First-principles data

An O atom (bonded to 2 In and 2 Zn at 2.01 to 2.18 Å) in low-density amorphous InGaZnO₄ (4.75 g/cm³) (sample 8, generated by quenching, no defect introduced) was studied in LAK on r2SCAN geometries (remark: such values missed their lab check; a learned potential made the glass), where its quadrupole coupling C_Q of ¹⁷O equals 2.29 MHz.